Simulation summary

Calculations on Hf on Al's site next to Y on Al's site in wurtzite AlN (P63mc) (charge 0, spin 1/2, about C1 symmetry, nucleus: N with 3 Al at 1.87 to 1.89 Å and 1 Hf at 2.10 Å, 2.1 Å from the atom with the most spin) with r²SCAN on HSE06 geometries (remark: in a test radical the isotropic part was over 25% off the all-electron value) yield an isotropic ¹⁴N hfcc of 13.2 MHz and an axial part b of the ¹⁴N hyperfine interaction (A∥ = a$_{iso}$ + 2b) of 1.74 MHz. Calculations on Mg on B's site in h-BN (P63/mmc) (at the measured lattice, charge +1, spin 1, about C3v symmetry, nucleus: N with 3 B at 1.44 to 1.45 Å, 2.42 Å from the atom with the most spin, mean of 6 alike) with DD-PBE0 on HSE06 geometries yield an isotropic ¹⁴N hfcc of 3.47 MHz, an axial part b of the ¹⁴N hyperfine interaction (A∥ = a$_{iso}$ + 2b) of 1.13 MHz, a ¹⁴N nuclear quadrupole coupling constant of 0.20 MHz and a net spin within the atom's Voronoi cell of 0.036 electrons. With PBEsol on HSE06 geometries, we obtain for Au on Ga's site in wurtzite GaN (P63mc) (charge -1, spin 1/2, about C3v symmetry, nucleus: N with 3 Ga at 1.92 Å and 1 Au at 2.15 Å, 2.15 Å from the atom with the most spin) an isotropic ¹⁴N hfcc of 25.7 MHz, an axial part b of the ¹⁴N hyperfine interaction (A∥ = a$_{iso}$ + 2b) of 13.9 MHz, a ¹⁴N nuclear quadrupole coupling constant of 1.88 MHz and a net spin within the atom's Voronoi cell of 0.286 electrons.